{"compound": "4H-SiC", "space_group": "P63mc", "system": "Ti on Si's site next to a vacancy of Si, on the hexagonal site of Si and the quasi-cubic site of Si, net spin 2 μB at charge -2 and 1 μB at charge -3", "method": "DD-r2SCAN + one-dimensional multiphonon theory with HSE06 coupling", "remark": "from an extrapolated curve; such values missed their lab check badly, and real capture can be far faster", "direct multiphonon capture cross-section at 300 K (electron capture at charge -2) [cm²]": 3.8e-20}